LaMn3Si2 in P6/mmm, NSP calculation; DFT (LDA); electronic DOS in a window of about ±0.4 eV centered on the Fermi energy 1.547 states/eV per atom; energy relative to the FM-initialized state 235.2 meV per Mn atom
Co8Ge5Si3 in R3, at p = 9 GPa; LAK; electronic DOS in a window of about ±0.4 eV centered on the Fermi energy 0.378 states/eV per atom
Li4MnCo3O8 in R-3m, under biaxial strain of -2% in the (0001) plane; DFT-PBEsol (remark: doubtful); electronic DOS in a window of about ±0.4 eV centered on the Fermi energy 0.295 states/eV per atom
Nb3MoSe8 in Pmm2, under biaxial strain of +3% in the (010) plane; DFT (LDA) (remark: doubtful: the k-mesh, or the interpolation on it, may be too coarse); electronic DOS in a window of about ±0.4 eV centered on the Fermi energy 0.629 states/eV per atom